Computed values

Formula	System	Method	Remark	Result
H-transfer step from adsorbed CH3N(C)CH2 to the Rh(111) surface, CH3N(C)CH2* → CH3N(C)CH* + H*	-	RPBE//rev-vdW-DF2	-	forward activation barrier from the adsorbed reactant 0.75 eV
aluminum nitride	Si_i defect, q = +2, defect density 1×10²⁰ cm⁻³, without phonon-carrier scattering	r²SCAN + T-matrix and Boltzmann transport	this method missed its lab check on dopants that give free carriers; the defect's scattering is probably a little low; rough, as a distortion around the defect is nearly unstable	κ_lat perpendicular to c at 300 K 125 W/(m K); phonon thermal conductivity parallel to the c-axis at T = 300 K 103 W/(m K)
beta-Si3N4 (0001) surface bearing 6.0 NH2 and 6.0 NH per nm²	etch step (*N)2(*NH)SiF + H2O(g) → (*N)2SiF(OH)···*NH2 (H2O adding across the Si-N back bond (to *NH)), 1.50 nm² supercell	ωB97M-V//r²SCAN+rVV10	r2SCAN+rVV10 missed its lab check on barriers	energy barrier from the adsorbed state 1.83 eV; transition-state energy relative to the separated reactants 1.41 eV; barrier height for the reverse reaction 0.77 eV
face-centered cubic cobalt	Ir_Co defect	GGA-PBEsol	the same calculation in RPBE missed its lab check	relaxation volume ΔV_rel 4.9 Å³; biaxial strain coefficient of the formation energy, (111) plane, tensile strain positive -106 meV/%; dE_f/dε (uniaxial stress ∥ [100], tensile ε > 0) -20 meV/%
alpha-quartz silica	Al_Si–N_O pair, charge +1, spin 1/2, about C1 symmetry, nucleus: Si with 3 O at 1.59 to 1.63 Å and 1 N at 1.82 Å, 1.82 Å from the atom with the most spin	PBEsol on HSE06 geometries	-	N↑ − N↓ in the atom's Voronoi cell 0.010 electrons
short-circuited ZrB2/wz-Al0.67Sc0.33N/ZrB2 heterostructure (Zr-terminated electrodes, all layers (0001)-oriented)	abrupt-interface single-domain slab with 8 cation planes, minority cations forming ordered zigzag chains, film lattice imposed in plane on AlB2-type ZrB2	PBEsol in Quantum ESPRESSO on r²SCAN+rVV10 geometries	not checked against measurements; carriers spilled into the film in r2SCAN+rVV10, so barriers and fields reflect a pinned band edge, not the interface	electric field across the film thickness (negative when opposing the polarisation) 7.7 MV/cm
Si DB (back-bond neighbors: 1 Ge, 1 O, 1 Si) near the SiO2/strained Si0.5Ge0.5(001) interface (in-plane lattice constant of Si)	0.7 Å into the Si0.5Ge0.5 from interface 2, total charge +1, reaction: among the atoms of Si-H + H on an anion, a step that breaks O-H and forms H-H	HSE	one path at one site in one model; the H2 is bound to the site; this method missed its lab check	reaction energy 0.15 eV
Al-W co-doped m-Hf0.5Zr0.5O2 (P21/c), 6.25 cat% Al and 3.12 cat% W	fully relaxed Zr15Hf14Al2WO64 supercell, one special quasi-random structure	r²SCAN+rVV10	-	mean Bader net atomic charge on aluminum 2.60 e; mean Bader net atomic charge on hafnium 2.72 e; mean Bader net atomic charge on zirconium 2.68 e; mean Bader net atomic charge on tungsten 3.13 e; mean Bader net atomic charge on oxygen -1.35 e
gas-phase reaction Co(C2Me2)(CO)2(NO) → Co(CO)2(NO) + butyne	C2Me2: 2-butyne, butyne: 2-butyne	PBE0-D3(BJ)	-	interatomic distance from cobalt to the carbon atom of the leaving ligand in the reactant 2.127 Å; total Wiberg-Mayer bond order to the leaving ligand 0.46; QTAIM charge of the leaving ligand in the reactant 0.00 e; electronic dissociation energy to frozen fragments 146 kJ mol⁻¹
gas-phase formation of W(SiCl3)F5 and SiCl3F from WF6 and Si2Cl6 by silylation	-	CCSD(T)//ωB97X-D3(BJ)	not checked against measurements	298 K reaction enthalpy 18.6 kJ mol⁻¹
loss of one Br atom from adsorbed Al(C2H5)Br to the surface, forming Al(C2H5)* and Br*, on Al-terminated Al3Ta(110)	-	r²SCAN+rVV10//rev-vdW-DF2	this method puts whole depositions too far uphill	surface reaction energy ΔE, each adsorbate in its own cell 0.46 eV
scission of the Si-N bond of Si(NH2)3-N(SiH3)2 (a Si3N4 model cluster) by NH2O⁻ in aqueous solution	3 extra explicit H2O, [etchant] = 1 M, associative pathway	ωB97M-V/SMD//B3LYP-D4	this method missed its lab check	reactant-complex free energy at 25 °C, referenced to the free reactants 21.7 kJ mol⁻¹; ΔG of TS1 for Si-O bond formation at 25 °C with respect to the separate reactants 91.0 kJ mol⁻¹; free energy ΔG of the reaction intermediate referenced to infinitely separated reactants (adduct, 25 °C) 30.9 kJ mol⁻¹; ΔG‡(TS2) with respect to the separated reactants for Si–N bond scission at 25 °C 56.8 kJ mol⁻¹; G(product complex) − G(separated reactants) at 25 °C -2.2 kJ mol⁻¹
amorphous In-Ga-Zn oxide (In:Ga:Zn = 10:1:1)	In atom (neighbours O at 2.09, 2.13, 2.15, 2.23 and 2.27 Å; H at 1.98 Å; nearest metal In at 3.12 Å; 1.98 Å from the defect) at interstitial H (charge -1; as H on metal; nearest metals In at 2.0 Å, In at 2.0 Å, In at 2.5 Å, In at 3.0 Å and Zn at 3.1 Å)	LAK ΔSCF on r²SCAN geometries	not checked against measurements; a learned potential made the glass; usually not the lowest form at this charge; without the cell's charged background, about 0.2 eV higher per unit of positive charge	core-electron binding energy shift ΔCEBE of In 3d from the In mean in the defect-free film -0.40 eV
F⁻ attack on a Si(GeH3)3-GeH3 cluster representing SiGe with Si–Ge bond rupture in aqueous medium	3 extra explicit H2O, [etchant] = 1 M, associative pathway	LC-ωPBE-D3(BJ)/SMD//B3LYP-D4	this method missed its lab check	reactant-complex free energy at 25 °C, referenced to the free reactants 31.5 kJ mol⁻¹; ΔG of TS1 for Si-F bond formation at 25 °C with respect to the separate reactants 80.2 kJ mol⁻¹; relative Gibbs energy of intermediate 1 (adduct, 25 °C, separated reactants = 0) 76.8 kJ mol⁻¹; G(INT2) − G(separated reactants) at 25 °C (bond broken, new group on the center) 111.3 kJ mol⁻¹; G(TS3) − ΣG(isolated reactants) for Si–O bond making with H transfer at 25 °C 125.3 kJ mol⁻¹; G(product complex) − G(separated reactants) at 25 °C 28.1 kJ mol⁻¹
elementary step Al(C2H5)3Cl* + Ti(CH3)Cl2* → Al(C2H5)2Cl* + Ti(C2H5)(CH3)Cl2* on Al-terminated Al3Ti(110)	-	RPBE//rev-vdW-DF2	the saddle is only one stage's, and another may be higher; the barrier may be too low, as DFT didn't follow the whole path; DFT didn't follow the whole path	activation energy relative to the separately adsorbed reactants 0.85 eV
wurtzite ZnO	K at the Zn position, ground-state configuration in each charge state	HSEsol	not checked against measurements	lowest diagonal component of the elastic dipole tensor in its principal axes, for charge state -1 and a Fermi level at the valence band edge (positive if it swells the crystal) 11.0 eV; intermediate principal value of the force dipole tensor (elastic dipole, positive for dilation of the crystal) in the -1 charge state, EF at the valence band top 11.4 eV; largest principal value of the elastic dipole tensor in charge state -1 with the Fermi level at the VBM (positive for lattice expansion) 11.4 eV
an adlayer of atomic Mo on Mo(111)	1.2 nm² cell	rev-vdW-DF2	not checked against measurements	average formation energy per adsorbed species at 0.8 per square nanometre, referred to solid molybdenum 0.21 eV; average formation energy per adsorbed species at 5.8 per square nanometre, referred to solid molybdenum -0.01 eV; average formation energy per adsorbed species at 17.5 per square nanometre, referred to solid molybdenum 0.01 eV
reaction Si(CH3)(N(C(CH3)(NCH3))(CH3))* → SiN(C(CH3)(NCH3))(CH3)* + CH3* on Cu(111)	-	harmonic transition-state theory on r²SCAN+rVV10//rev-vdW-DF2	the same calculation in rev-vdW-DF2 missed its lab check on barriers	log10(k1/s⁻¹), forward step, T = 200 °C -2.7; log10(k1/s⁻¹), forward step, T = 300 °C -0.1; log10(k1/s⁻¹), forward step, T = 400 °C 1.8; log10 of the backward rate constant in site⁻¹ s⁻¹ at 300 °C and unit coverages 6.6
gas-phase ion-pair formation e⁻ + GaF3(PMe3) → GaF3⁻ + PMe3⁺ + e⁻	-	PBE0-D3(BJ)//ωB97X-D3(BJ)	not checked against measurements	thermochemical threshold Eth(0 K) 7.46 eV
amorphous oxide with a metal composition of In:Ga:Zn = 4:2:3	O atom (bonded to 3 In and 1 Ga; 2.89 Å from the defect) at an O vacancy (charge 0; the missing O was bonded to 2 In, 1 Ga and 1 Zn; nearest metals In at 1.7 Å, Zn at 1.9 Å, In at 2.5 Å, Ga at 2.6 Å and Zn at 3.5 Å)	r²SCAN	not checked against measurements; a learned potential made the glass; it may ionize in a larger cell; with the core hole its sign may differ	initial-state O 1s core-level binding energy shift relative to the O average in the defect-free film 0.20 eV; initial-state O 1s core-level shift (CLS) from the same atom's binding energy in the pristine structure -0.18 eV
low-density a-InGaZnO4 model with ρ = 4.75 g·cm⁻³	O atom (bonded to 2 In and 1 Ga; 3.44 Å from the defect) at interstitial H (charge -1; as a hydroxyl; nearest metals Zn at 2.5 Å, In at 2.8 Å, Ga at 2.9 Å, In at 2.9 Å and Ga at 3.5 Å)	HSE06 on r²SCAN geometries	such values missed their lab check; a learned potential made the glass; it may ionize in a larger cell; metals trap two of the electrons, and in HSE06 such forms are almost never as stable as charge +1; includes a lasting rearrangement of the glass	oxygen-17 quadrupolar coupling C_Q 4.45 MHz
gas-phase reaction SnH3(hmds) → SnH3 + hmds	hmds: bis(trimethylsilyl)amido	a collision-limit estimate on ωB97M-V//PBE0-D3(BJ)	not checked against measurements	log10 of an upper bound on the high-pressure rate constant in s⁻¹ at 200 °C -17.4; log10 of an upper bound on the high-pressure rate constant in s⁻¹ at 300 °C -11.0; log10 of an upper bound on the high-pressure rate constant in s⁻¹ at 400 °C -6.5
CHCHCCHCH adsorption on Ni-terminated δ-Ni2Si(100), axes ordered b < a < c	-	optB88-vdW//rev-vdW-DF2	the same calculation in rev-vdW-DF2 missed its lab check	formation energy w.r.t. CH4(g) + H2(g) 5.74 eV
4H-silicon carbide	V_C–H_i pair, 4H polytype, charge 0, spin 1/2, on the quasi-cubic site of C, about Cs symmetry, nucleus: Si with 4 C at 1.87 to 1.90 Å, 3.02 Å from the atom with the most spin, mean of 2 alike	PBEsol on HSE06 geometries	the isotropic part lacks core polarization	²⁹Si a_iso -16.0 MHz; anisotropic ²⁹Si hyperfine constant b (A∥ = a + 2b) -1.58 MHz